cubic boron monoarsenide (F-43m), substitutional aluminum impurity at the boron site (Al_B), neutral charge state; HSE06 hybrid DFT; distance from Al to As (the 4 nearest As): 2.29 Å; stretching force constant between Al and As (the 4 nearest As): 12.8 eV/Å²